First-principles data

Calculations on gaseous CoCp(CO)(OH2)⁺ (doublet, cation of: aqua(carbonyl)(cyclopentadienyl)cobalt) with ωB97X-D3(BJ) yield a Hirshfeld spin on the bound CO of 0.00 and a Hirshfeld spin population on the aqua ligand of 0.02.